crystal	space group	system	method	remark	result
copper magnesium oxide Cu2MgO4	I41/amd	-	r²SCAN+D4	-	calculated band gap 0.7 eV
titanium nitride Ti3N	R-3c	-	r²SCAN+SOC	-	formation energy -1.1 eV/atom
Hg5Se4Te	R3m	-	LAK	-	calculated band gap 0.0 eV
Ta4GeSiN2	P-6m2	on the lattice of V4GeSiN2	SCAN	-	calculated band gap 0.0 eV
barium arsenide Ba2As	I4/mmm	-	rMS-RPBEl	-	formation energy -0.9 eV/atom
Ta5Pd2 intermetallic	I4/mmm	-	MACE-MPA-0 (machine-learned potential)	-	bulk modulus 198 GPa
lithium indium oxide LiInO2	R-3m	-	PBEsol	-	formation energy -1.8 eV/atom
ReGa intermetallic	P213	-	r2SCAN	-	calculated band gap 0.0 eV
cesium strontium lead selenide Cs2SrPb2Se4	C2/m	-0.5% biaxial strain in the (001) plane	r2SCAN	-	lowest optical phonon at the zone centre (negative if imaginary) 27.03 cm⁻¹; mean electronic relative permittivity 5.406; long-wavelength refractive index (mean over directions) 2.325
lithium gallium oxide Li5GaO4	P2/m	-	GW (G0W0 from r²SCAN)	-	calculated band gap 6.5 eV
Sc3NiCu2 intermetallic	Cmmm	+3% biaxial strain in the (001) plane	HSE06	-	volume 17 Å³/atom
CaYRh2	Fm-3m	-	PBEsol	-	density of states within about 0.2 eV of the Fermi level 0.356 states/eV per atom; mean Fermi velocity 7.823 10⁵ m/s; Drude plasma energy (mean over directions) 5.675 eV; resistivity times mean free path, ρλ (mean over directions) 12.52 10⁻¹⁶ Ω m²
Ir3InAl2 intermetallic	P4/mmm	-	PBEsol	without LO-TO splitting	highest zone-center phonon 409 cm-1
vanadium phosphide VP4	C2/c	-	PET-OMat-S (machine-learned potential)	-	formation energy -0.3 eV/atom
La4Se3SCl4	Pm	+1.2% biaxial strain in the (001) plane	PET-OMat-S (machine-learned potential)	-	volume 26 Å³/atom
barium nitride BaN6	Fddd	-	r²SCAN+D3(BJ)	without LO-TO splitting	highest zone-center phonon 2167 cm-1
VSc3O4Br4	Fmm2	-	r²SCAN+D3(BJ)-ATM	doubtful	electron effective mass 4.36 m_e
tin iron germanide SnFe3Ge2	P6/mmm	-1.5% uniaxial strain along [11-20], other dimensions held	rev-vdW-DF2	-	density of states within about 0.2 eV of the Fermi level 1.071 states/eV per atom; spin polarisation near the Fermi level -48.67 %; largest spin moment on one atom 1.411 μB
AlGa3PAs3	Pmm2	+0.75% uniaxial strain along [010]	r2SCAN	-	static dielectric constant 12
BaCu2HfS4	I222	on the lattice of BaCu2HfSe4	PBEsol	-	lowest optical phonon at the zone centre (negative if imaginary) 16.99 cm⁻¹; mean electronic relative permittivity 6.059; long-wavelength refractive index (mean over directions) 2.462
GeSi3	P3m1	+1.2% biaxial strain in the (0001) plane	GFN1-xTB (tight binding)	-	energy relative to the unstrained cell 3.421 meV/atom; mean in-plane stress, positive in tension 1.998 GPa
Ni2CuIn intermetallic	I4/mmm	-	PBEsol	without LO-TO splitting	highest zone-center phonon 253 cm-1
B2 CoAl	Pm-3m	+1.5% shear strain between [001] and [110]	PBEsol	without LO-TO splitting	highest zone-center phonon 353 cm-1
niobium tungsten molybdenum carbide NbW3MoC5	P3m1	-	PBEsol	-	resistivity at 300 K 22 μΩ cm